First-principles data

(100)-oriented TiO$_{2}$/GeO$_{2}$ superlattice in the rutile structure, alternating 7 and 1 cation planes, zero stress; HSE06 on r2SCAN+rVV10 geometries (remark: not checked against measurements); E$_{form}$ from 0.875 rutile-type TiO$_{2}$ + 0.125 rutile-type GeO$_{2}$ 8.1 meV per formula unit